gas-phase dissociative ionization e⁻ + GeH3(NHMe) → GeH3 + NHMe⁺ (rearranged) + 2 e⁻
functional: CCSD(T)//ωB97X-D3(BJ)
remark: not checked against measurements
thermochemical threshold E_th(0 K): 9.26 eV

a-In-Zn-O (cation ratio In:Zn = 1:3), O atom (bonded to 3 In and 1 Zn; to 3 In and 2 Zn without the defect; 2.68 Å from the defect) at an O vacancy holding two H (charge +2; as one H on metal and a hydroxyl; the missing O was bonded to 3 In and 1 Zn; nearest metals Zn at 2.1 Å, In at 2.1 Å, In at 2.2 Å, In at 2.7 Å and Zn at 2.8 Å)
functional: r2SCAN
remark: not checked against measurements; a learned potential made the glass; without the cell's charged background, about 0.2 eV higher per unit of positive charge; with the core hole its sign may differ
O 1s XPS binding energy shift (initial-state approximation) referenced to the mean of all O sites in the defect-free film: -0.01 eV
initial-state contribution to the O 1s binding energy shift, referenced to the same atom with no defect present: 0.04 eV

F on O's site in amorphous In-Zn oxide (In:Zn = 1:5), at an O site originally bonded to Zn at 1.98 Å, Zn at 2.01 Å, In at 2.16 Å, In at 2.23 Å
functional: HISS
remark: a learned potential made the glass; not checked against measurements; one site in one model
V_O filling energy per ½F2 (charge 0 vacant, +1 occupied, ε_F at the CBM, negative if energy is released): -4.71 eV
V_O filling energy per ½F2 (charge +2 vacant, +1 occupied, ε_F at the CBM, negative if energy is released): -5.42 eV

cubic diindium trioxide, O_i center, charge -1, spin 1/2, about C1 symmetry, nucleus: In with 7 O at 2.14 to 2.38 Å, 2.38 Å from the atom with the most spin
functional: HSE06
remark: this charge is never the stable one; the isotropic part lacks core polarization
indium-115 isotropic HFC constant: -157 MHz
anisotropic ¹¹⁵In hyperfine interaction constant b (A∥ = a + 2b): 4.48 MHz

the second transition state in the aqueous cleavage of the Si-C bond of Si(OH)3-CH2SiH3 (a cluster model of SiC or SiCO) by OH⁻, 6 further explicit waters, etchant at 1 mol/L, associative path; at this point: Si-C breaks and H transfer
functional: ωB97M-V/SMD//B3LYP-D4
Si(central)–C(leaving) Wiberg index: 0.17
IAO net charge q(Si) of the central atom: 1.89 e
net atomic charge of the leaving C from IAO population analysis: -1.24 e

diamond cubic elemental silicon (Fd-3m, no. 227), C_Si–N_Si, charge state 0, total spin 1/2, approximate point group C3v
functional: HSE06
remark: sensitive to the k-mesh
summed spin population Σρ(C): 0.57 electrons
summed spin population Σρ(N): 0.01 electrons
summed spin population Σρ(Si): 0.42 electrons

monoclinic zirconium(IV) oxide (P2_1/c, no. 14), C_O–Mg_Zr, charge +2, at a 3-fold site of O, C1 symmetry, local vibrational mode: the 3rd highest of 3
functional: r2SCAN
remark: may lie within the host's longitudinal optical band
mode kinetic energy fraction on O at 1.34 Å from the defect's C: 0.42
mode kinetic energy fraction on O at 1.30 Å from the defect's C: 0.35
mode kinetic energy fraction on the defect C: 0.20

As DB (AsGaIn back-bonded) near Al2O3/In0.5Ga0.5As(001) with As termination, 1.4 Å into the In0.5Ga0.5As from interface 2, the lower As-terminated (001) face of In0.5Ga0.5As against Al2O3, total charge 0, reaction: As-H → bare As + H in a nearby bond
functional: r2SCAN + harmonic transition-state theory
remark: one path at one site in one model; the bonds that change differ from those named; only H's modes are counted; no tunnelling; not checked against measurements
ratio of reverse rate constants for H and D, k_r(H)/k_r(D), at 125 °C: 2.2
ratio of reverse rate constants for H and D, k_r(H)/k_r(D), at 400 °C: 1.7

a free-standing (0001) film of 10 cation layers cut from wurtzite (P63mc) AlN, bare
functional: r2SCAN+rVV10
remark: not checked against measurements
average bond length of 4-fold coordinated N at the positive polar surface: 1.90 angstrom
average q_Bader of N bound to 4 cations (P+ face): -2.55 e

gas-phase reaction Al(dmap)(CH3)2 → Al(CH3N(CH3)CHCH(CH3)O)(CH3) + CH4, dmap: 1-dimethylamino-2-propoxide
functional: transition-state theory on PBE0-D3(BJ) with Lindemann falloff
remark: the same calculation in ωB97M-V missed its lab check on main-group rates
log10 of the first-order rate constant in s⁻¹ at 300 °C under 100 Pa of N2: -9.9

ordinary oxygen site in the vicinity of the interface of amorphous Al2O3 on amorphous In3GaZn2O8, 3.9 Å into the amorphous In3GaZn2O8 from interface 1, total charge +1, reaction: O-H → H on another O, sought towards the channel's middle
functional: HISS + transition-state theory with a kT/h prefactor
remark: one path at one site in one model; may include a change elsewhere in the stack; more than one step, with one saddle converged; the products have a lower arrangement; not checked against measurements
zero-point-corrected log10 of the reverse reaction rate in s⁻¹ at 125 °C: 8.2
zero-point-corrected log10 of the reverse reaction rate in s⁻¹ at 400 °C: 10.4

amorphous In-Ga-Zn-O (In:Ga:Zn = 10:1:1), O vacancy (charge +1; the missing O was bonded to 4 In; nearest metals In at 2.2 Å, In at 2.2 Å, In at 2.3 Å, In at 2.3 Å and In at 3.4 Å)
functional: HSE06
remark: not checked against measurements; a learned potential made the glass; it may ionize in a larger cell
energy of charge state q minus the mean energy of states q−1 and q+1 (q is never stable when positive): 0.14 eV

In3/Ru(0001), most stable cluster geometry obtained, surface reaction not included
functional: r2SCAN+rVV10
remark: this method missed its lab check; the program warned about an electronic state
cluster binding energy per atom vs. separated adatoms on the surface (positive = bound): 0.11 eV
energy to remove one atom from the cluster as an isolated adatom: 0.26 eV
E_b = (E_slab + n E_atom − E_cluster/slab)/n: 3.63 eV

wurtzite GaN with B on 20.8% of the cation sites, stress-free, one quasi-random Ga38B10N48 cell, lowest unconstrained path found for polarization reversal in 48 formula units
functional: HSE06 on r2SCAN+rVV10 geometries
calculated band-gap energy (at the transition state): 3.63 eV

2H-molybdenum(IV) telluride, In_Mo center
functional: HSE06
nearest-neighbour In–Te distance, charge state -2: 2.85 angstrom
displacement of In from the lattice site in charge state -2: 0.11 angstrom

third transition state in the aqueous cleavage of the Hf-O bond of Hf(OH)3-OSi(OH)3 (a cluster model of a silicate of Hf) by HF, 3 further explicit waters, etchant at 1 mol/L, a path on which the metal first binds the new group; at this point: Hf-O breaks
functional: B3LYP-D4/C-PCM
Hf–O_LG distance (LG: leaving group): 3.285 angstrom
modulus of the imaginary frequency ω_i: 62 1/cm

the gas-phase dissociative electron attachment e⁻ + Nb(NtBu)(NEt2)3 → Nb(NEt2)3 + NtBu⁻
functional: PBE0-D3(BJ)//ωB97X-D3(BJ)
remark: not checked against measurements
thermochemical threshold E_th(0 K): 5.29 eV

clean W(110), tetrakis(dimethylamido)hafnium adsorbed on a full inhibitor layer of hexafluoroacetylacetone (enol) (bound by Hhfac → C5HO2F6* + ½ H2; 2.0 per nm²), less one molecule per cell,, cell footprint 1.48 nm²
functional: transition-state theory on r2SCAN+rVV10
remark: not checked against measurements; with estimated vibrations
Arrhenius parameter E_a of molecular desorption at 250 °C: 1.52 eV
log10 of the pre-exponential for desorption of the adsorbed molecule without reaction, in s⁻¹, at 250 °C: 23.7
log10 of the molecular desorption rate constant in s⁻¹ at 150 °C: 5.6
log10 of the molecular desorption rate constant in s⁻¹ at 250 °C: 9.0
log10 of the molecular desorption rate constant in s⁻¹ at 350 °C: 11.4

wurtzite GaN with 4.17% Sr and 4.17% Hf on the cation sublattice, zero stress, one Ga44Sr2Hf2N48 special quasirandom structure (SQS), single-domain
functional: PBEsol
remark: the same calculation in r2SCAN+rVV10 missed its lab check
piezoelectric charge coefficient (d33): 4.1 pm/V
piezoelectric charge coefficient (d31): -2.0 pm/V
piezoelectric charge coefficient (d15): -3.8 pm/V
substrate-clamped piezoelectric response d33,f along c: 2.91 pm/V

an antiparallel bilayer of HfS2 sliding from AbC AcB to AbC BaC stacking, under a vertical pressure of 1 GPa, sites lettered from the bottom, anions in capitals
functional: optB86b-vdW
remark: not checked against measurements
in-plane lattice parameter a constrained to the monolayer value: 3.612 angstrom
change in the electrostatic potential offset (upper vacuum plateau minus lower): -99.7 mV
switchable out-of-plane polarization P_2D (half the absolute change in dipole per area): 0.441 pC/m
2D elastic stiffness c11 (single layer): 84.6 N/m
2D elastic stiffness c12 (single layer): 14.8 N/m

non-crystalline HfO2 with 6.7 surface OH groups per square nanometer, reaction O-H* + HfCp(NMe2)3 → O-Hf(C5H5)(NMe2)2* + HNMe2 (HfCp(NMe2)3 = (cyclopentadienyl)tris(dimethylamido)hafnium) at a full inhibitor layer of acetylacetone (enol) (bound by Hacac + OH* → C5H7O2* + H2O; 3.3 per nm²), less one molecule per cell,, cell footprint 1.19 nm²
functional: HSE06-D3(BJ)//r2SCAN+rVV10
remark: not checked against measurements; a surface atom is drawn up, over an unknown barrier; an unconfirmed saddle; one patch of a glass that a learned potential made
apparent barrier (transition state vs. separated reactants): 0.83 eV
activation barrier relative to the adsorbed state: 1.63 eV
change in transition-state energy due to the inhibitor (inhibited − uninhibited, most favorable site on each): 2.58 eV

gas-phase reaction MoF6 + SiH3NHSiH3 → Mo(N(SiH3)2)F5 + HF, second reactant: a molecular model of an imide bridge; surface modeled: silicon nitride
functional: transition-state theory with Eckart tunneling on r2SCAN-D4//ωB97X-D3(BJ)
remark: not checked against measurements
log₁₀ of the second-order rate constant (cm³ molecule⁻¹ s⁻¹) in the infinite-pressure limit at 100 °C: -27.0
log₁₀ of the second-order rate constant (cm³ molecule⁻¹ s⁻¹) in the infinite-pressure limit at 200 °C: -24.6
log₁₀ of the second-order rate constant (cm³ molecule⁻¹ s⁻¹) in the infinite-pressure limit at 300 °C: -23.0
log₁₀ of the second-order rate constant (cm³ molecule⁻¹ s⁻¹) in the infinite-pressure limit at 400 °C: -21.8

monoclinic HfO2 (P21/c) alloyed with Zr at 50% of the metal sites, zero stress, one Hf16Zr16O64 special quasirandom structure (SQS)
functional: HSE06
remark: not checked against measurements
⟨ε_∞⟩: 4.39

the gas-phase silylation Hf(CH3O)4 + SiH4 → Hf(CH3O)3(SiH3) + CH3OH
functional: PBE0-D3(BJ)//ωB97X-D3(BJ)
remark: not checked against measurements
enthalpy change of the reaction at 298 K: 144.3 kJ mol⁻¹

cyclic surface species cyclo[C(CCH2)CHCHCHCH] on the mixed aluminum/iridium-terminated IrAl(110) face
functional: optB88-vdW//rev-vdW-DF2
remark: the same calculation in rev-vdW-DF2 missed its lab check on binding energies
ΔG_ads (harmonic approximation, 200 °C, 10 Pa): -1.18 eV
ΔG_ads (harmonic approximation, 300 °C, 10 Pa): -0.86 eV
ΔG_ads (harmonic approximation, 400 °C, 10 Pa): -0.54 eV

pristine (010) facet of Pnma NiSi (smallest lattice constant b), Zr atom (bonded to 4 Cl, and to 2 Si and 3 Ni of the surface) of intact adsorbed ZrCl4, surface coverage 0.89 nm⁻²
functional: r2SCAN on r2SCAN+rVV10 geometries
remark: the thin slab distorts; the surface is metastable, as it has a lower form; a bond of the surface opens
ground-state partial charge on Zr from Bader analysis: 2.05 e
Bader charge of Zr with the core hole (hole charge included): 1.66 e
ΔN_Bader of the adsorbate (core-hole state minus ground state, overestimates charge transfer): 1.24

Sr(NH3)(OH)(H2O)5⁺ (aq), pent. bipyramidal, mult. = 1
functional: B3LYP-D4/C-PCM with no outer waters
O–H bond length for the most positively charged H: 0.969 angstrom
vibrational zero-point energy: 426.7 kJ mol⁻¹
CN of Sr: 7

the gas-phase dissociative ionization e⁻ + WCp2 → WCp + Cp⁺ + 2 e⁻
functional: PBE0-D3(BJ)//ωB97X-D3(BJ)
remark: not checked against measurements; a ground state's spin is unsure; a structure keeps a stray imaginary mode
thermochemical threshold E_th(0 K): 14.08 eV

bare rutile TiO2(110), reaction Ti* + 4 HCOOH(g) → Ti vacancy holding 4 H + Ti(HCOO)4(g) at a top Ti atom (originally bonded to 5 O), 1.15 nm² cell
functional: rev-vdW-DF2//r2SCAN+rVV10
remark: r2SCAN+rVV10 missed its lab check on which materials etch; sensitive to the slab's thickness
overall reaction energy per removed atom: -0.70 eV

Co solute at the Σ3 (111)[1-10] STGB in fcc Rh, one impurity atom per 0.75 nm²
functional: RPBE
remark: the same calculation in r2SCAN missed its lab check
segregation energy at the preferred site with respect to the substitutional position in bulk Rh (negative = exothermic): -0.07 eV

t-phase Hf0.5Zr0.5O2 (P42/nmc) with 3.12% Mg (cation-site basis) and 1.56% compensating O vacancies (O-site basis), zero stress, one Zr16Hf15MgO63 special quasirandom structure (SQS)
functional: r2SCAN+rVV10
remark: not checked against measurements
pseudocubic lattice parameter, shortest axis: 5.064 angstrom
middle pseudocubic lattice parameter: 5.065 angstrom
longest pseudocubic lattice parameter: 5.172 angstrom

a-In-Ga-Zn-O (In:Ga:Zn = 3:2:1) containing an O_i defect, at a site where it rests at charge 0 as a peroxide ion, with O bonded to In at 2.14 Å, In at 2.14 Å, and O bonded to Zn at 1.96 Å, In at 2.24 Å, Zn at 2.30 Å, Fermi level at the conduction band minimum, against ½O2
functional: r2SCAN
remark: a learned potential made the glass; not checked against measurements, and a related check on crystals missed; one site in one model
formation energy in charge state 0: 1.03 eV
formation energy in charge state -2: -0.82 eV